formula, method, remark, dielectric layer mass density [g/cm3], gate dielectric optical permittivity ε_opt
GaN–a-Al0.6Zr0.4O1.03N0.44 interface, DFT-r2SCAN, a learned potential made the glass, 4.033, 4.119